Task: estimate the HSE06@PBE result for Hf3ZrO8 (P-4m2) (at 12 GPa).
Answer: calculated direct band gap 6.427 eV

Q: What does DFT (PBEsol) give for CsCl-type CoHf (at 4 GPa) (remark: not the ground state; doubtful)?
A: The maximum atom-resolved spin moment is 0.659 μ_B and the direction-averaged Drude plasma frequency is 5.894 eV.

Task: estimate the HSE06@PBE result for a sheet of HSnPO3 (+1.5% uniaxial strain in its plane, at right angles to a shortest lattice vector).
Answer: electron affinity χ 1.63 eV

Q: What does DFT (PBEsol) give for Ba2LaAg5S6 (C2/m) (+1.2% biaxial strain in the (001) plane)?
A: The longest Ag bond length in the first coordination shell is 2.945 angstrom and the strain perpendicular to the (001) plane is -0.896 %.